monoclinic Ni-Sn compound Ni7Sn8 in P2/m, monoclinic, neutral Ni on the Sn site (Ni_Sn) (next to 7 Ni), supercell size: 30 atoms by GGA-PBEsol => DOS near EF (about ±0.4 eV) 0.559 states/eV per atom
SnGe3O8 in Pmmm, N substituting for O (site 3 of 4), 1 in 32 by GGA-PBEsol => total magnetic moment per cell 1 μ_B, largest local magnetic moment (spin contribution) 0.585 μ_B